First-principles data

trigonal BiSb$_2$Te$_3$ (P$\bar{3}$m1), pair of Bi_Sb and Sb_Bi antisite defects, charge: 0 by r²SCAN+rVV10 → energy required to interchange two atoms on nearby lattice sites -0.01 eV
tetragonal BaCr$_2$As$_2$ (I4/mmm), pair of As_Cr and Cr_As antisite defects, charge: 0 by DFT-r2SCAN → energy required to interchange two atoms on nearby lattice sites 4.01 eV